At the DFT-HSE06 level, Zn2Pb4Se5Te (P-3m1, No. 164) (remark: doubtful: it includes the strain energy of another functional's geometry) shows an energy of formation of -0.51 eV/atom.
At the vdW-DF level, PbGe3O8 (Cmmm, No. 65) (remark: doubtful: it includes the strain energy of another functional's geometry) shows an energy of formation of -1.19 eV/atom.
According to PET-OMat-S (machine-learned potential), LaAg2HgSi (I4mm) has an energy of formation of -0.31 eV/atom.
At the SevenNet-0+D3(BJ) (machine-learned potential) level, Sc4O4I3Br (Cm) shows an energy of formation of -2.84 eV/atom.
At the DFT-HSE06 level, Co4RhNb (F-43m, No. 216) (remark: doubtful) shows an energy of formation of -0.22 eV/atom.
According to SevenNet-l3i5 (machine-learned potential), SnNiLuLi (F-43m, No. 216) has an energy of formation of -0.59 eV/atom.
At the WC level, SnIn2S (I-42d, No. 122) (remark: doubtful: it includes the strain energy of another functional's geometry) shows an energy of formation of -0.18 eV/atom.
According to rVV10, Hf2H4Se3S (Cm, No. 8) has an energy of formation of -0.81 eV/atom.
According to DFT-r2SCAN, Ni4PtPd3Ge2Si2 (I4mm, No. 107) has an energy of formation of -0.54 eV/atom.
According to DFT-r2SCAN, Fe2CaBa3Se9 (P3m1, No. 156) (remark: not the ground state) has an energy of formation of -1.20 eV/atom.
At the optB86b-vdW level, IrPtSi (P4/nmm, No. 129) shows an energy of formation of -0.44 eV/atom.
According to DFT-HSE06, WOBr2I2 (C2/m, No. 12) (remark: doubtful: it includes the strain energy of another functional's geometry) has an energy of formation of -0.77 eV/atom.
At the SOGGA level, Zn2RhV5 (P-4m2, No. 115) (remark: doubtful: it includes the strain energy of another functional's geometry) shows an energy of formation of -0.14 eV/atom.
At the r2SCAN+D3(BJ)-ATM level, MoSi2-type Pd2Hf shows an energy of formation of -0.82 eV/atom.
According to r2SCAN+D3(BJ), KFrBr2 (R-3m, No. 166) has an energy of formation of -2.11 eV/atom.
At the DFT-r2SCAN level, Au2CaBaSb2 (P-3m1, No. 164) shows an energy of formation of -1.01 eV/atom.
According to LAK, ordered Mg0.5Cd0.5Se (Pmn2_1, No. 31) (remark: doubtful: it includes the strain energy of another functional's geometry) has an energy of formation of -1.00 eV/atom.
According to MACE-MPA-0 (machine-learned potential), Sn3La6O2 (I4/mmm, No. 139) has an energy of formation of -1.59 eV/atom.
According to AM05, Ru5MoSi4 (P4/mmm, No. 123) has an energy of formation of -0.64 eV/atom.
At the DFT-r2SCAN level, V2PdO6 (C2/m, No. 12) shows an energy of formation of -2.05 eV/atom.
According to MACE-MPA-0 (machine-learned potential), Hf6Ga2C (P4/mmm) has an energy of formation of -0.41 eV/atom.
At the DFT-r2SCAN level, VTlBr6 (C2/m, No. 12) shows an energy of formation of -0.93 eV/atom.
At the RPA@r2SCAN level, Ti3C2N (P-3m1, No. 164) (remark: doubtful: it includes the strain energy of another functional's geometry) shows an energy of formation of -1.23 eV/atom.
At the DFT-PBEsol level, CuTiZr (I4mm, No. 107) shows an energy of formation of -0.12 eV/atom.